Fe2CoPd3Ni2 [R3m]
functional: DFT-r2SCAN
electronic density of states near the Fermi level (within about 0.2 eV): 0.926 states/eV per atom
spin polarization P close to the Fermi level: -66.60 %
largest single-site spin moment (m_max): 3.141 μB

Nb5Ta4Co [P4/mmm]
functional: DFT (LDA)
electronic density of states near the Fermi level (within about 0.2 eV): 1.235 states/eV per atom

ordered Nb0.375Ta0.625 [P4/mmm], lattice fixed to that of V3Ta5
functional: DFT-PBEsol
electronic density of states near the Fermi level (within about 0.2 eV): 1.246 states/eV per atom

Pd2CoSn4 [C2/m]
functional: DFT-PBEsol
electronic density of states near the Fermi level (within about 0.2 eV): 0.453 states/eV per atom

LiBa2RuO6 [I4/mmm], lattice fixed to that of LiSr2RuO6
functional: N12
electronic density of states near the Fermi level (within about 0.2 eV): 0.518 states/eV per atom

RuNi5 [Amm2]
functional: DFT-HSE06
electronic density of states near the Fermi level (within about 0.2 eV): 0.335 states/eV per atom
spin polarization P close to the Fermi level: -27.22 %
largest single-site spin moment (m_max): 1.718 μB

SmCsSe2 [R-3m]
functional: SCAN+rVV10
electronic density of states near the Fermi level (within about 0.2 eV): 0.576 states/eV per atom
Fermi-surface average of vF: 0.856 10⁵ m/s
spin polarization P close to the Fermi level: 99.99 %
largest single-site spin moment (m_max): 5.096 μB

NbMoS4 [R3m], pressure: 1.5 GPa
functional: vdW-DF2
electronic density of states near the Fermi level (within about 0.2 eV): 0.473 states/eV per atom

Mn3Ir [P63/mmc]
functional: DFT (LDA)
electronic density of states near the Fermi level (within about 0.2 eV): 1.037 states/eV per atom

V6RuCo [Pm-3], +1% [001] uniaxial strain
functional: DFT-PBEsol
electronic density of states near the Fermi level (within about 0.2 eV): 0.883 states/eV per atom
ΔE vs. the undeformed cell: 1.308 meV per atom
applied uniaxial stress (σ > 0 for tension): 3.483 GPa

Sc4PtNi2Al [R-3m]
functional: DFT-r2SCAN
electronic density of states near the Fermi level (within about 0.2 eV): 0.614 states/eV per atom

AuAgGa2 [Cmcm], lattice fixed to that of AuZnGa2
functional: r2SCAN+SOC
electronic density of states near the Fermi level (within about 0.2 eV): 0.290 states/eV per atom

TaRuNi4 [F-43m]
functional: DFT-PBEsol
electronic density of states near the Fermi level (within about 0.2 eV): 1.105 states/eV per atom
spin polarization P close to the Fermi level: 0.08 %
GH: 129.4 GPa
isotropic Young's modulus in the Voigt–Reuss–Hill (VRH) scheme: 334.3 GPa
elastic stiffness constant C11: 431.4 GPa
elastic stiffness constant C12: 185.6 GPa

AgAu2Sn4 [R-3m]
functional: DFT (LDA)
remark: doubtful
electronic density of states near the Fermi level (within about 0.2 eV): 0.418 states/eV per atom

Sc2Au2Ag3 [C2/m]
functional: DFT-r2SCAN
electronic density of states near the Fermi level (within about 0.2 eV): 0.330 states/eV per atom

PtPdHgIn [Pmmm]
functional: DFT (LDA)
electronic density of states near the Fermi level (within about 0.2 eV): 0.449 states/eV per atom
Fermi-surface average of vF: 6.578 10⁵ m/s

SnZrSe2Te2 [Cm], -3.6% (100) biaxial strain, out-of-plane dimension fixed
functional: MS1
electronic density of states near the Fermi level (within about 0.2 eV): 0.246 states/eV per atom

Cu3Au-type Ni3Sn
functional: DFT (LDA)
electronic density of states near the Fermi level (within about 0.2 eV): 0.650 states/eV per atom
Fermi-surface average of vF: 1.596 10⁵ m/s

ScZrP2 [R-3m], +2.4% [0001] uniaxial strain
functional: optB88-vdW
electronic density of states near the Fermi level (within about 0.2 eV): 0.406 states/eV per atom
Fermi-surface average of vF: 5.891 10⁵ m/s

Hf2NbSe2Te4 [P3m1]
functional: MN12-SX
electronic density of states near the Fermi level (within about 0.2 eV): 0.261 states/eV per atom

VNi4S4 [I-42m]
functional: DFT-PBEsol
electronic density of states near the Fermi level (within about 0.2 eV): 0.999 states/eV per atom
GH: 42.46 GPa
isotropic Young's modulus in the Voigt–Reuss–Hill (VRH) scheme: 115.0 GPa
elastic stiffness constant C11: 183.0 GPa
elastic stiffness constant C12: 102.1 GPa
elastic stiffness constant C13: 109.9 GPa

Ag4In3Sn3 [P3m1]
functional: DFT-PBEsol
electronic density of states near the Fermi level (within about 0.2 eV): 0.329 states/eV per atom

SrAg6As2 [P4/mmm], pressure: 12 GPa
functional: DFT (LDA)
electronic density of states near the Fermi level (within about 0.2 eV): 0.332 states/eV per atom

Ti3Sn [Pm-3m]
functional: DFT (LDA)
electronic density of states near the Fermi level (within about 0.2 eV): 1.440 states/eV per atom